Q: What does rev-vdW-DF2 give for O/CoSi<sub>2</sub>(110) (Co–Si-terminated surface) (O at its most stable site, 1.2 atoms/nm²)?
A: The vertical position of O above the clean surface's outermost atoms is 1.06 Å, the shortest O–Si distance is 1.70 Å and the partial charge on O from Bader analysis is -1.56 e.